Simulation summary

compound & space group & system & functional & remark & result \\
\hline
Ru & P6$_{3}$/mmc & Pt substituting for Ru at the unstable stacking fault for 1/3[$\bar{1}$2$\bar{1}$0] slip on (10$\bar{1}$0) & PBEsol on r2SCAN geometries & not checked against measurements; the reference site may not be converged & segregation energy (on the site nearest the fault plane, negative if bound) -0.230 eV \\
2×1 reconstruction of Si(100) with one H at each end of every dimer & - & ordered monolayer of the alkene C12H7F17 (Si-H* + R-CH=CH2 → Si-CH2CH2R*, R = 1H,1H,2H,2H-perfluorodecyl), 3.38 × 10¹⁴ molecules/cm², 2 per cell & BEEF-vdW on rev-vdW-DF2 geometries & this kind of calculation missed its lab check; such changes were mostly too negative & change in work function on coating (the step in the vacuum level, with no band bending) 0.67 eV \\
non-crystalline Si$_{4}$O$_{5}$N$_{2}$ & - & one H2O molecule, at the bottleneck of one simulation cell, within a ring of 8 Si, 3 N and 5 O, centered 2.07 Å from the nearest atom of the unperturbed glass, shortest contact H···O 1.73 Å & transition-state theory on r2SCAN+rVV10 & not checked against measurements; a learned potential made the glass; for the intact gas, which may also react with the glass; a lower path may be missing; uncertain by an order of magnitude or more; a real film may be far more permeable & log10 of the permeability in mol/(m s Pa) (that cell's, dilute gas, 200 °C) -26.9; log10 of the permeability in mol/(m s Pa) (that cell's, dilute gas, 400 °C) -23.7; log10 of the permeability in mol/(m s Pa) (that cell's, dilute gas, 900 °C) -20.2 \\
gas-phase dissociative electron attachment e⁻ + EtC≡CEt → CH3CH2CCCH2⁻ + CH3 & - & parent molecule: 3-hexyne & r2SCAN-D4//ωB97X-D3(BJ) & not checked against measurements & thermochemical threshold energy at 0 K 2.19 eV \\
c-[CH(O)CHCH$_{2}$CH$_{2}$CHCH]* + O* → c-[CH(O)CHCH$_{2}$CHCHCH]* + OH* on Ir(211) & - & - & harmonic transition-state theory on optB88-vdW//rev-vdW-DF2 & the same calculation in rev-vdW-DF2 missed its lab check on barriers & log10 of the forward rate constant in s⁻¹ (200 °C, per site at unit coverages) -1.7; log10 of the forward rate constant in s⁻¹ (300 °C, per site at unit coverages) 0.8; log10 of the forward rate constant in s⁻¹ (400 °C, per site at unit coverages) 2.6; log10 of the backward rate constant in s⁻¹ (300 °C, per site at unit coverages) -2.7 \\
fluorinated ($\bar{1}$11) surface of monoclinic HfO$_{2}$ with 18.3 F atoms per nm² & - & Cl atom (bonded to Hf; one of 3 alike) of intact adsorbed HfCl4, adsorbate coverage of 0.76 per nm² & PBEsol ΔSCF on r2SCAN+rVV10 geometries & its lab check passed, but had no case like this; the surface is metastable, as it has a lower form; partly dissociated, with a bond stretched by over 18%; a bond of the surface opens & core-level Cl 2p3/2 binding energy (from the vacuum level of the adsorbate-free surface, calibrated to one measured line) 204.81 eV \\
Nb(110) with 0.8 Br/nm² on the terrace & - & etch step *Nb + *Br → NbBr(g) (the Nb is an adatom, and takes Br from the terrace), 1.23 nm² surface cell & RPBE//r2SCAN+rVV10 & not checked against measurements; its electronic state is in doubt; the open-shell product is less sure & desorption energy of the gaseous product 4.74 eV \\
Hf-doped zinc-blende GaN (6.25% of cation sites) with 2.08% compensating cation vacancies & - & zero stress, one Ga$_{44}$Hf$_{3}$N$_{48}$ special quasirandom structure (SQS) & r2SCAN+rVV10 & - & volume per cation site 23.07 Å³ \\